First-principles data

Crystal	Case	Theory	Remark	Thermochemical threshold at 0 K [eV]
gas-phase electron-impact dissociative ionization IrCl(CO) + e⁻ → CO⁺ + IrCl + 2e⁻	-	CCSD(T)//ωB97X-D3(BJ)	not checked against measurements	16.54
the gas-phase dissociative ionization e⁻ + ZrCpBr → ZrCp⁺ + Br + 2 e⁻	-	PBE0-D3(BJ)//ωB97X-D3(BJ)	not checked against measurements	10.34
gas-phase dissociative electron attachment e⁻ + Rh(iPr-amd)(CO)2 → Rh(iPr-amd)(CO)⁻ + CO	iPr-amd: N,N'-diisopropylacetamidinato	PBE0-D3(BJ)//ωB97X-D3(BJ)	not checked against measurements	1.14
DEA reaction of an isolated Cr(OH) molecule yielding Cr⁻ and neutral OH	-	PBE0-D3(BJ)//ωB97X-D3(BJ)	not checked against measurements	3.15
NH3⁺ + In⁻ ion-pair channel in gas-phase electron–In(NH3) collisions	-	r²SCAN-D4//ωB97X-D3(BJ)	not checked against measurements; an atom's spin-orbit lowering may be too small	9.81
the gas-phase dissociative electron attachment e⁻ + HfF(OH)2 → HfF(OH) + OH⁻	-	B2GP-PLYP-D3(BJ)//ωB97X-D3(BJ)	not checked against measurements	3.75
gas-phase ion-pair formation e⁻ + TiCl3(NEtMe) → TiCl3⁻ + NEtMe⁺ (rearranged) + e⁻	-	r²SCAN-D4//ωB97X-D3(BJ)	not checked against measurements	6.71
the gas-phase ion-pair formation e⁻ + Nb(NH2)3 → Nb(NH2)2⁺ + NH2⁻ + e⁻	-	ωB97M-V//ωB97X-D3(BJ)	not checked against measurements	9.57
formation of the CHFI⁺/H⁻ ion pair in electron collisions with free CH2FI molecules	-	PBE0-D3(BJ)//ωB97X-D3(BJ)	not checked against measurements	11.62
the gas-phase dissociative ionization e⁻ + WO2(OEt)2 → WO2(OEt) + OEt⁺ (rearranged) + 2 e⁻	-	PBE0-D3(BJ)//ωB97X-D3(BJ)	not checked against measurements	10.88
OH⁻ + AlF fragmentation channel in DEA to gaseous AlF(OH)	-	PBE0-D3(BJ)//ωB97X-D3(BJ)	not checked against measurements	1.72
gas-phase electron-impact dissociative ionization FeI2(CO)3 + e⁻ → CO⁺ + FeI2(CO)2 + 2e⁻	-	r²SCAN-D4//ωB97X-D3(BJ)	not checked against measurements; a ground state's spin is unsure	14.70
O-loss channel forming Mo(OH)⁻ in DEA to gaseous MoO(OH)	-	B2GP-PLYP-D3(BJ)//ωB97X-D3(BJ)	not checked against measurements	6.20
dissociation of an isolated WHCl molecule into WCl and H⁻ upon capture of a free electron	-	PBE0-D3(BJ)//ωB97X-D3(BJ)	not checked against measurements	2.31
formation of the WF4(SH)⁺/F⁻ ion pair in electron collisions with free WF5(SH) molecules	-	B2GP-PLYP-D3(BJ)//ωB97X-D3(BJ)	not checked against measurements	9.59
gas-phase dissociative electron attachment e⁻ + (SiMeCl2)2 → CH3SiCl2SiCl2CH2 + H⁻	parent molecule: 1,1,2,2-tetrachloro-1,2-dimethyldisilane	B2GP-PLYP-D3(BJ)//ωB97X-D3(BJ)	not checked against measurements	3.74
gas-phase ion-pair formation e⁻ + nBuSH → nPr⁺ (rearranged) + CH2SH⁻ + e⁻	parent molecule: 1-butanethiol	B2GP-PLYP-D3(BJ)//ωB97X-D3(BJ)	not checked against measurements	10.12
free-electron attachment to vapor-phase SiF3(NH3) releasing one fluorine atom and leaving SiF2(NH3)⁻ as a loosely bound adduct of its fragments	-	B2GP-PLYP-D3(BJ)//ωB97X-D3(BJ)	not checked against measurements	4.40
gas-phase electron–HOF collision process yielding the OF⁺ fragment ion, a neutral H atom and 2 free electrons	-	B2GP-PLYP-D3(BJ)//ωB97X-D3(BJ)	not checked against measurements	16.77
the gas-phase ion-pair formation e⁻ + GeBr2I2 → GeBr2I⁺ + I⁻ + e⁻	-	CCSD(T)//ωB97X-D3(BJ)	not checked against measurements	7.28
formation of the SO⁺/OH⁻ ion pair in electron collisions with free SO(OH) molecules	-	CCSD(T)//ωB97X-D3(BJ)	not checked against measurements	11.31
gas-phase ion-pair formation e⁻ + Mg(vinyl)2 → Mg(vinyl)⁺ + C2H3⁻ + e⁻	-	B2GP-PLYP-D3(BJ)//ωB97X-D3(BJ)	not checked against measurements	9.12
gas-phase dissociative ionization e⁻ + ZrCl4(NCMe) → ZrCl4 + MeCN⁺ + 2 e⁻	NCMe: acetonitrile	B2GP-PLYP-D3(BJ)//ωB97X-D3(BJ)	not checked against measurements	12.84
NCO⁻ + Si(NCO)2 fragmentation channel in DEA to gaseous Si(NCO)3	-	ωB97M-V//ωB97X-D3(BJ)	not checked against measurements	-0.39
gas-phase dissociative ionization e⁻ + AlMe(OH2) → Al(OH2)⁺ + CH3 + 2 e⁻	-	B2GP-PLYP-D3(BJ)//ωB97X-D3(BJ)	not checked against measurements	7.93
gas-phase dissociative electron attachment e⁻ + HfCp(NMe2)3 → HfCp(NMe2)2 + NMe2⁻	-	ωB97M-V//ωB97X-D3(BJ)	not checked against measurements	3.46
gas-phase dissociative electron attachment e⁻ + TiCp(OH)3 → Ti(OH)3 + Cp⁻	-	B2GP-PLYP-D3(BJ)//ωB97X-D3(BJ)	not checked against measurements	1.27
gas-phase dissociative electron attachment e⁻ + RhCp(CO)(py) → Rh(CO)(py) + Cp⁻	py: pyridine	PBE0-D3(BJ)//ωB97X-D3(BJ)	not checked against measurements; an electronic state is unsure	1.22
gas-phase EI fragmentation pathway As(NCO)3 + e⁻ → [As(NCO)2]⁺ + NCO + 2e⁻	-	PBE0-D3(BJ)//ωB97X-D3(BJ)	not checked against measurements	11.35
gas-phase electron-impact dissociative ionization Lu(OH)2 + e⁻ → OH⁺ + Lu(OH) + 2e⁻	-	r²SCAN-D4//ωB97X-D3(BJ)	not checked against measurements	17.79
the gas-phase dissociative electron attachment e⁻ + MgClI → MgCl⁻ + I	-	r²SCAN-D4//ωB97X-D3(BJ)	not checked against measurements	1.96
the gas-phase ion-pair formation e⁻ + RuCp(SiH3)(CO)2 → RuCp(SiH3)(CO)⁻ (rearranged) + CO⁺ + e⁻	-	r²SCAN-D4//ωB97X-D3(BJ)	not checked against measurements	14.60